Q: What does GGA-PBEsol give for In_Sn (site 2 of 2) in MgCdSn2O6 in R3 (12.5% In doping)?
A: The unit-cell parameter a is 5.407 Å, the unit-cell parameter c is 14.40 Å, the average of the 6 shortest interatomic distances from the doping site is 2.183 Å and the volumetric strain based on volume per atom is 0.179 %.

Q: What does GGA-PBE give for Cu2InAlO4 in Pnnm?
A: The unit-cell parameter a is 5.476 Å, the unit cell dimension b is 11.49 Å and the unit-cell parameter c is 3.099 Å.